Computed values

Formula, Space group, Theory, Remark, Formation energy [eV/atom]
tetragonal Br2CsI2Rb3, "I4/mmm, tetragonal", SevenNet-0 (machine-learned potential), -, -1.74
orthorhombic Ba2CdHgTe4, "Pmn2_1, orthorhombic", TPSS, doubtful: it includes the strain energy of another functional's geometry, -1.04
Mg2SnGeO6, R3, revTPSS, doubtful: it includes the strain energy of another functional's geometry, -2.17
MoPtTe4, P2/m, DFT (r2SCAN), doubtful: it includes the strain energy of another functional's geometry, -0.16
trigonal GeO8Si2W, "P3, trigonal", DFT (r2SCAN), -, -2.14
tetragonal BaNb3O9Sr2, "P4/mmm, tetragonal", SevenNet-0 (machine-learned potential), -, -2.80
monoclinic C2N3Ti5, "C2/m, monoclinic", LAK, doubtful: it includes the strain energy of another functional's geometry, -1.51
monoclinic CoLi6Mn2O6, "C2/c, monoclinic", PBE+U, -, -1.91